Compound & Symmetry & System & Theory & Remark & Result \\
\hline
baddeleyite-type hafnium dioxide & - & tantalum-yttrium pair (Ta$_{\mathrm{Hf}}$–Y$_{\mathrm{Hf}}$), lowest-energy configuration for each charge state & HSEsol & the supercell may bias an open shell's anisotropy; not checked against measurements & slope of the formation energy with tensile biaxial strain in the (001) plane (charge +1, Fermi level at the valence band top) -59 meV/%; slope of the formation energy with tensile strain under uniaxial stress along [100] (charge +1, Fermi level at the valence band top) -2 meV/% \\
β-gallia & - & hafnium-vacancy pair (Hf$_{\mathrm{Ga}}$–V$_{\mathrm{Ga}}$), lowest-energy configuration for each charge state & DD-r2SCAN & the supercell may bias an open shell's anisotropy; not checked against measurements & slope of the formation energy with tensile biaxial strain in the (001) plane (charge 0) -30 meV/%; slope of the formation energy with tensile strain under uniaxial stress along [100] (charge 0) -36 meV/% \\
rutile germanium oxide & - & chromium-on-germanium substitution (Cr$_{\mathrm{Ge}}$), lowest-energy configuration for each charge state & HSE06 hybrid DFT & the supercell may bias an open shell's anisotropy; not checked against measurements & slope of the formation energy with tensile biaxial strain in the (001) plane (charge +1, Fermi level at the valence band top) 5 meV/%; slope of the formation energy with tensile strain under uniaxial stress along [100] (charge +1, Fermi level at the valence band top) 1 meV/% \\
beta-trisilicon tetranitride & - & iron in an interstitial position (Fe$_{\mathrm{i}}$), lowest-energy configuration for each charge state & r2SCAN meta-GGA & the supercell may bias an open shell's anisotropy; not checked against measurements & slope of the formation energy with tensile biaxial strain in the (001) plane (charge 0) 39 meV/%; slope of the formation energy with tensile strain under uniaxial stress along [100] (charge 0) 11 meV/% \\
alpha-aluminium oxide & - & carbon-yttrium pair (C$_{\mathrm{O}}$–Y$_{\mathrm{Al}}$), lowest-energy configuration for each charge state & HSE06 hybrid DFT & the supercell may bias an open shell's anisotropy; not checked against measurements & slope of the formation energy with tensile biaxial strain in the (001) plane (charge -1, Fermi level at the valence band top) -673 meV/%; slope of the formation energy with tensile strain under uniaxial stress along [100] (charge -1, Fermi level at the valence band top, minimum over orientations) -249 meV/%; slope of the formation energy with tensile strain under uniaxial stress along [100] (charge -1, Fermi level at the valence band top, maximum over orientations) -225 meV/% \\
quartz (silicon dioxide) & P3$_2$21 & carbon-gallium pair (C$_{\mathrm{O}}$–Ga$_{\mathrm{Si}}$), lowest-energy configuration for each charge state & HSE06 hybrid DFT & the supercell may bias an open shell's anisotropy; not checked against measurements & slope of the formation energy with tensile biaxial strain in the (001) plane (charge -1, Fermi level at the valence band top) -90 meV/%; slope of the formation energy with tensile strain under uniaxial stress along [100] (charge -1, Fermi level at the valence band top, minimum over orientations) -82 meV/%; slope of the formation energy with tensile strain under uniaxial stress along [100] (charge -1, Fermi level at the valence band top, maximum over orientations) -9 meV/% \\
cubic Y2O3 & Ia-3 & Zr on Y's site next to a vacancy of O, in its lowest form at each charge & HSEsol & the supercell may bias an open shell's anisotropy; not checked against measurements & slope of the formation energy with tensile biaxial strain in the (001) plane (charge 0, minimum over orientations) 22 meV/%; slope of the formation energy with tensile biaxial strain in the (001) plane (charge 0, maximum over orientations) 35 meV/%; slope of the formation energy with tensile strain under uniaxial stress along [110] (charge 0, minimum over orientations) -8 meV/%; slope of the formation energy with tensile strain under uniaxial stress along [110] (charge 0, maximum over orientations) 37 meV/% \\
rhombohedral perovskite lanthanum aluminum oxide & - & hafnium-hydrogen pair (Hf$_{\mathrm{Al}}$–H$_{\mathrm{i}}$), lowest-energy configuration for each charge state & r2SCAN meta-GGA & rough, as the host's stress is far from linear; the supercell may bias an open shell's anisotropy; not checked against measurements & slope of the formation energy with tensile biaxial strain in the (001) plane (charge +1, Fermi level at the valence band top) -396 meV/%; slope of the formation energy with tensile strain under uniaxial stress along [100] (charge +1, Fermi level at the valence band top, minimum over orientations) -182 meV/%; slope of the formation energy with tensile strain under uniaxial stress along [100] (charge +1, Fermi level at the valence band top, maximum over orientations) -32 meV/% \\
bixbyite In2O3 & Ia-3 & Al on In's site next to Mo on In's site, in its lowest form at each charge & r2SCAN meta-GGA & the supercell may bias an open shell's anisotropy; not checked against measurements & slope of the formation energy with tensile biaxial strain in the (001) plane (charge +2, Fermi level at the valence band top, minimum over orientations) 81 meV/%; slope of the formation energy with tensile biaxial strain in the (001) plane (charge +2, Fermi level at the valence band top, maximum over orientations) 153 meV/%; slope of the formation energy with tensile strain under uniaxial stress along [110] (charge +2, Fermi level at the valence band top, minimum over orientations) 13 meV/%; slope of the formation energy with tensile strain under uniaxial stress along [110] (charge +2, Fermi level at the valence band top, maximum over orientations) 82 meV/% \\
ordered Hf$_{0.5}$Zr$_{0.5}$O$_2$ & Pc & aluminum-tantalum pair (Al$_{\mathrm{Hf}}$–Ta$_{\mathrm{Hf}}$), atomically ordered alloy, global-minimum geometry for each charge state q & r2SCAN meta-GGA & the supercell may bias an open shell's anisotropy; not checked against measurements & slope of the formation energy with tensile biaxial strain in the (001) plane (charge -1, Fermi level at the valence band top) 62 meV/%; slope of the formation energy with tensile strain under uniaxial stress along [100] (charge -1, Fermi level at the valence band top) 14 meV/% \\
baddeleyite (zirconium oxide) & - & strontium-vacancy pair (Sr$_{\mathrm{Zr}}$–V$_{\mathrm{O}}$), lowest-energy configuration for each charge state & DD-r2SCAN & the supercell may bias an open shell's anisotropy; not checked against measurements & slope of the formation energy with tensile biaxial strain in the (001) plane (charge -1, Fermi level at the valence band top) -183 meV/%; slope of the formation energy with tensile strain under uniaxial stress along [100] (charge -1, Fermi level at the valence band top) -70 meV/% \\
MgO & Fm-3m & Li on Mg's site next to Li on Mg's site, in its lowest form at each charge & DD-r2SCAN & the supercell may bias an open shell's anisotropy; not checked against measurements & slope of the formation energy with tensile biaxial strain in the (001) plane (charge 0, minimum over orientations) -53 meV/%; slope of the formation energy with tensile biaxial strain in the (001) plane (charge 0, maximum over orientations) -11 meV/%; slope of the formation energy with tensile strain under uniaxial stress along [110] (charge 0, minimum over orientations) -78 meV/%; slope of the formation energy with tensile strain under uniaxial stress along [110] (charge 0, maximum over orientations) 28 meV/% \\
rutile stannic oxide & - & palladium-on-tin substitution (Pd$_{\mathrm{Sn}}$), lowest-energy configuration for each charge state & HSEsol & the supercell may bias an open shell's anisotropy; not checked against measurements & slope of the formation energy with tensile biaxial strain in the (001) plane (charge +1, Fermi level at the valence band top) 126 meV/%; slope of the formation energy with tensile strain under uniaxial stress along [100] (charge +1, Fermi level at the valence band top) 25 meV/% \\
zircon-type hafnium orthosilicate & - & nitrogen-phosphorus pair (N$_{\mathrm{O}}$–P$_{\mathrm{Si}}$), lowest-energy configuration for each charge state & r2SCAN meta-GGA & the supercell may bias an open shell's anisotropy; not checked against measurements & slope of the formation energy with tensile biaxial strain in the (001) plane (charge +1, Fermi level at the valence band top) -36 meV/%; slope of the formation energy with tensile strain under uniaxial stress along [100] (charge +1, Fermi level at the valence band top, minimum over orientations) -30 meV/%; slope of the formation energy with tensile strain under uniaxial stress along [100] (charge +1, Fermi level at the valence band top, maximum over orientations) -4 meV/% \\
Si2N2O & Cmc21 & Sc on Si's site, in its lowest form at each charge & HSE06 hybrid DFT & the supercell may bias an open shell's anisotropy; not checked against measurements & slope of the formation energy with tensile biaxial strain in the (001) plane (charge +1, Fermi level at the valence band top) -156 meV/%; slope of the formation energy with tensile strain under uniaxial stress along [100] (charge +1, Fermi level at the valence band top) -107 meV/% \\